Calculated properties

crystal & space group & system & method & remark & result \\
\hline
Si(100)-(2×1):H (one H on each dimer atom) with 3.4 H per nm² replaced by Br & - & 1.18 nm² cell & RPBE//r²SCAN+rVV10 & r2SCAN+rVV10 missed its lab check on level shifts & vacuum level offset between the modified and unmodified surfaces (modified minus unmodified), referenced to the bulk-like region of the slab 0.60 eV \\
germanium & Fd-3m & ordered substitutional alloy with Si occupying 1/8 of the Ge sites, neutral Ge7Si cell of symmetry P-43m, in shear on (111) along [11-2], other stresses relaxed & r2SCAN & not checked against measurements; earlier instabilities weren't tested & theoretical strength in shear τ$_{th}$ (first local maximum of the Cauchy stress) 6.62 GPa; critical engineering shear strain at the stress peak 29.8 %; change in ideal shear strength relative to the pure host 6.6 % \\
m-hafnium dioxide & - & hafnium-site ruthenium, charge +2, spin 1, about C1 symmetry, nucleus: O with 1 Ru at 1.98 Å and 2 Hf at 2.11 Å, 1.98 Å from the atom with the most spin & HSE06 & - & ¹⁷O hyperfine coupling (A$_{xx}$ + A$_{yy}$ + A$_{zz}$)/3 -4.62 MHz; anisotropic part b of the ¹⁷O hyperfine interaction (A∥ = a$_{iso}$ + 2b) -4.46 MHz; ¹⁷O NQCC -6.72 MHz; asymmetry of the EFG tensor 0.26; spin-up minus spin-down electron count in the atom's Voronoi cell 0.042 electrons; atomic s spin population ρ$_{s}$ (PAW sphere) 0.001 electrons \\
the reaction cyclo[CCH2CH2CHCHCHCH2CH]* → cyclo[CCCH2CH2CHCHCHCH2]* + H* on Rh(211) & - & - & harmonic transition-state theory on RPBE//rev-vdW-DF2 & - & log10 of the forward rate constant in s⁻¹ at 200 °C 7.1; log10 of the forward rate constant in s⁻¹ at 300 °C 8.2; log10 of the forward rate constant in s⁻¹ at 400 °C 8.9; log₁₀(k_−1/s⁻¹), reverse step, per site with θ = 1 for each reacting adsorbate, T = 300 °C 4.1 \\
[MoO$_{3}$(C$_{2}$H$_{5}$O$_{2}$)]− in water & - & tetrahedral, singlet, ligand bound by 1 alcohol O, protonated at alcohol O; ligand, in any protonation state: ethylene glycol & B3LYP-D4/C-PCM with no outer waters & - & highest harmonic vibrational frequency 3622 cm⁻¹ \\
vitreous Si$_{3}$N$_{4}$ & - & one H2 molecule, at one cell's bottleneck, in a ring of 4 Si and 4 N atoms, centred 1.65 Å from the nearest atom of the undisturbed glass, closest contact H to N 1.89 Å & r²SCAN+rVV10 & a learned potential made the glass; for the intact gas, which may also react with the glass & site-to-site jump distance across the barrier 4.2 Å; max net atomic shift over the hop (glass atoms only) 0.2 Å; energy barrier for that single jump from its higher-energy side at coarser settings 0.48 eV; E$_{m}$ of that single hop from its lower-energy site (coarser settings) 2.53 eV \\
wurtzite aluminum nitride & P6$_{3}$mc & vanadium interstitial migration, path: the lowest for long-range travel within one plane, charge +2 & HSE06 & depends on the cell's size; not checked against measurements & barrier height for migration 2.70 eV \\
zinc-blende indium(III) arsenide & F-43m & platinum interstitial & HSE06 & a lower state may be missing; this method missed its lab check on levels & zero-phonon energy for hole capture at a centre of charge 0 0.26 eV; reorganization energy for hole capture by the q = 0 defect 0.17 eV; mean phonon energy E$_{ph}$ for capture of a hole by the 0 charge state 17 meV; lower bound to the Huang-Rhys S factor for hole capture at a centre in charge state 0 9.8; classical activation energy for non-radiative capture of a hole by the defect with charge 0 0.01 eV \\
a-In–Ga–Zn–O with cation ratio In:Ga:Zn = 1:1:2 & - & H atom (of a hydroxyl; nearest O at 0.998 and 1.76 Å; its O has Ga at 1.94 Å (which has 4 O), Zn at 2.05 Å (4 O), Zn at 2.21 Å (5 O)) at interstitial H (charge +1; as a hydroxyl; nearest metals Ga at 2.4 Å, Zn at 2.5 Å, Zn at 2.6 Å, Zn at 2.8 Å and Ga at 2.9 Å) & HSE06 on r²SCAN geometries & such values missed their lab check, which had only other elements; a learned potential made the glass & ²H quadrupolar coupling constant (C_Q) 0.199 MHz; asymmetry η$_{Q}$ of the quadrupole coupling tensor 0.03 \\
Sc(Me-amd)2 adsorbed on Sc/Si-terminated ScSi(010) (axes c < a < b) & - & Me-amd: N,N'-dimethylacetamidinate & rev-vdW-DF2 & the program warned about an electronic state & carbon–carbon bond length in the adsorbate 1.50 Å \\
N/Ti-terminated TiN(100) with adsorbed Ti(NH)I$_{3}$ & - & - & rev-vdW-DF2 & - & intramolecular N–H bond length of the adsorbed species 1.02 Å \\
α-quartz SiO$_{2}$(0001) with 9.7 OH per nm², all in geminal Si(OH)2 pairs & - & etch step (*O)2Si(OH)2 + HF(g) → (*O)SiF(OH)2 + *OH (HF breaking the Si-O back bond), 1.44 nm² cell & RPBE//r²SCAN+rVV10 & not checked against measurements & adsorption energy before reaction (negative if bound) -0.29 eV; reaction energy from the separated reactants to the product 0.43 eV; reaction energy relative to the separated reactants, at the most favorable site found 0.07 eV \\
amorphous Zn2SiO4 & - & reaction Si-O + H2O → Si-OH + H-O of one molecule with one Si-O bond, at one 1.62 Å bond picked for a low transition state, with the attacked Si bonded to 4 O, and the leaving O to 1 Si and 2 Zn at angles of 95° and 142° to the bond & rev-vdW-DF2 on r²SCAN+rVV10 geometries & barely checked against measurements; a learned potential made the glass; other bonds change too; probably about 0.2 eV too low, to judge by coupled cluster on molecules; the search is unsure in glasses with a metal; includes the molecule's move from another atom, where it may react more easily; the attacked bond doesn't fully break & E$_{a}$ (from the molecule's lowest state next to the bond) 0.57 eV \\
monoclinic SrCu$_{2}$Sn$_{2}$ & C2/m & r2SCAN structure, axes b < c < a & r²SCAN + SOC + Boltzmann transport with a constant mean free path & the same calculation in r2SCAN missed its lab check & 295 K Hall concentration (unsigned, from the mean Hall coefficient) 2.86 ×10²² cm⁻³; μ$_{Hall}$/ℓ (T = 295 K, MFP ℓ in nm) 1.37 cm2/V·s \\
cerium-doped Pca2_1 HfO$_{2}$ (12.5% of cation sites) with the dopants filling neighbouring cation planes perpendicular to the polar c axis successively & - & stress-free, Hf28Ce4O64 cell, lowest unconstrained path found for polarization reversal in 32 formula units & PBEsol & not checked against measurements & ΔE$_{sw}$ (switching barrier) 42.5 meV per formula unit \\
gas-phase reaction Hf(OtBu)4 + NH3 → Hf(NH2)(OtBu)3 + tBuOH & - & - & r²SCAN-D4//PBE0-D3(BJ) & not checked against measurements & reaction enthalpy ΔH$_{r}$ at T = 298 K 77.6 kJ mol⁻¹ \\
ScH$_{2}$(OH)(g) dissociating to ScH$_{2}$(g) and OH(g) & - & - & PBE0-D3(BJ)//ωB97X-D3(BJ) & not checked against measurements & dissociation energy at 0 K 5.43 eV \\
Sc adatom on free-standing graphene with a H-passivated six-atom pore (one ring missing), one H on each of the 6 rim atoms & - & - & rev-vdW-DF2 on r²SCAN+rVV10 geometries & the same calculation in r2SCAN+rVV10 missed its lab check & E$_{ads}$ at the most favorable site, referenced to the isolated atom, positive for binding 1.90 eV; saddle-point energy for passing through, measured from the free-atom limit -0.90 eV; energy of the lowest-energy site referenced to the adatom on the pristine sheet -0.35 eV; energy of the penetration transition state referenced to the adatom on the pristine sheet 0.65 eV \\
gas-phase oxidative addition Rh(C2H4)Cp + CH4 → RhH(C2H4)(CH3)Cp & - & - & ωB97X-D3(BJ) & - & ΔS of reaction at 1 bar and 298 K -144.8 J/(mol K); ZPE correction to ΔH$_{rxn}$ 7.0 kJ mol⁻¹ \\
the gas-phase ion-pair formation e⁻ + AlMe2(nBu) → AlMe(nBu)⁺ + CH3⁻ + e⁻ & - & - & B2GP-PLYP-D3(BJ)//ωB97X-D3(BJ) & not checked against measurements & thermochemical threshold at 0 K 9.14 eV \\
wurtzite GaN & P63mc & interstitial O, charge -2, no free-carrier scattering, averaged over directions & PBEsol (partly with r²SCAN force constants) + T-matrix and Boltzmann transport & the same calculation in r2SCAN missed its lab check on dopants that give free carriers; the defect's scattering is probably a little low & defect concentration for a 10% reduction in lattice thermal conductivity at 300 K 5e+18 cm⁻³; defect concentration for a 50% reduction in lattice thermal conductivity at 300 K 6.3e+19 cm⁻³ \\
t-phase ZrO$_{2}$ (space group P42/nmc) with 6.25 cation% Sn & - & stress-free, one quasi-random Zr30Sn2O64 cell & HSE06 on r²SCAN+rVV10 geometries & the same calculation in r2SCAN+rVV10 missed its lab check & energy referenced to the polar Pca21 structure 28.1 meV per formula unit \\
hydroxylated monoclinic ZrO2(-111), with 4.5 bridging OH per nm² & - & full inhibitor layer of butanal (bound by butanal + H* → C4H9O*), 1.33 nm² cell, 3.0 molecules per nm² & r²SCAN+rVV10 & - & mean interatomic distance of the C-O bonds to the surface 1.37 Å; mean interatomic distance of the O-Zr bonds to the surface 2.34 Å; mean interatomic distance of the C-Zr bonds to the surface 2.83 Å; mean q$_{B}$ of the largest adsorbed fragment of each molecule 0.57 e; change in surface dipole moment per simulation cell from the uninhibited surface (positive when its positive end faces outward) 0.45 e Å \\
Al-doped tetragonal (P42/nmc) HfO$_{2}$ with Al on 6.25% of cation sites and compensating vacancies on 1.56% of O sites & - & clamped to the polar phase's (001) plane at 0% biaxial strain, in its own lowest orientation, one quasi-random Hf30Al2O63 cell & r²SCAN+rVV10 & the tetragonal cell is distorted, and is tetragonal only on average & Al effective coordination number 4.0; d$_{mean}$(Al), bond length 1.792 Å; Hf effective coordination number 6.5; d$_{mean}$(Hf), bond length 2.124 Å; O effective coordination number 3.1; d$_{mean}$(O), bond length 2.096 Å \\
TiO$_{2}$ in the rutile structure with Si occupying 1 of the Ti sites in 8 formula units & - & (101) film clamped to the lattice of SnO2, space group P1, the ideal rutile cell's axes & r²SCAN+rVV10 & not checked against measurements & a 4.762 Å; b 4.747 Å; c-axis length 2.886 Å; cell volume per formula unit 32.56 Å3; max. cell-angle deviation from 90° 3.6 degrees \\
Al(CH3CH(CH2)CH3)2(EtCp) adsorbed on Al/Ir-terminated IrAl(110) & - & - & detailed balance with unit sticking on optB88-vdW//rev-vdW-DF2 & the same calculation in rev-vdW-DF2 missed its lab check on binding energies & log10(k$_{des}$/s⁻¹) at 200 °C -11.5; log10(k$_{des}$/s⁻¹) at 300 °C -5.7; log10(k$_{des}$/s⁻¹) at 400 °C -1.7 \\
orthorhombic iridium monosilicide & Pnma & oxygen interstitial migration, at the highest saddle for diffusion along [010], O next to 3 Si and 1 Ir, host Si displaced off the lattice sites & r2SCAN & - & ħω of O (softer of two modes perpendicular to the path, fixed host) 58 meV; higher vibrational energy ħω of O perpendicular to the migration path (host atoms fixed) 86 meV \\
clean (111) surface of platinum & - & inhibitor layer of butanal (bound by butanal → C4H7O* + ½ H2), 1.67 nm² cell & RPBE//r²SCAN+rVV10 & r2SCAN+rVV10 missed its lab check on layers' densities and losses & reaction energy per additional molecule on increasing the coverage from 0 to 0.6 nm⁻² -0.04 eV; reaction energy per additional molecule on increasing the coverage from 0.6 to 1.2 nm⁻² -0.12 eV; reaction energy per additional molecule on increasing the coverage from 1.2 to 1.8 nm⁻² -0.06 eV; reaction energy per additional molecule on increasing the coverage from 1.8 to 2.4 nm⁻² 0.18 eV; reaction energy per additional molecule on increasing the coverage from 2.4 to 3.6 nm⁻² -0.08 eV; reaction energy per additional molecule on increasing the coverage from 3.6 to 4.2 nm⁻² -0.49 eV \\
BF$_{3}$/Ru(0001) & - & - & detailed balance with unit sticking on rev-vdW-DF2 & this method missed its lab check on binding energies & log10(k$_{des}$/s⁻¹) at 200 °C 12.9; log10(k$_{des}$/s⁻¹) at 300 °C 13.0; log10(k$_{des}$/s⁻¹) at 400 °C 13.1 \\
low-density a-InGaZnO$_{4}$ (ρ = 5.24 g/cm³) & - & In atom (bonded to 4 O; 2.51 Å from the defect) at an O vacancy holding one H (charge +1; as H on metal; the missing O was bonded to 1 In, 1 Ga and 1 Zn; nearest metals Ga at 1.6 Å, Zn at 2.1 Å, In at 2.5 Å, Zn at 3.0 Å and In at 3.6 Å) & r2SCAN & such values missed their lab check, which had only other elements; a learned potential made the glass; the sign means little, as η is near 1 & C_Q (e²qQ/h) of ¹¹⁵In 377 MHz; asymmetry η$_{Q}$ of the quadrupole coupling tensor 0.97 \\
gas-phase negative ion formation via e⁻ + SiFBr$_{3}$ → SiBr$_{3}$⁻ + F & - & - & PBE0-D3(BJ)//ωB97X-D3(BJ) & not checked against measurements & thermochemical threshold at 0 K 3.13 eV \\
decomposition of chemisorbed or physisorbed CH$_{2}$NH to surface-bound CH$_{2}$N and H on Ni/Si-terminated NiSi(111) & - & - & r²SCAN+rVV10//rev-vdW-DF2 & not checked against measurements & Δ$_{r}$E for separately adsorbed species -0.09 eV \\